First-principles data

1. Hf$_3$STe$_4$Se (P1): r2SCAN+D3(BJ) energy of mixing from Hf3SSe5 and Hf3STe5 in the R3 structure 3.830 meV/atom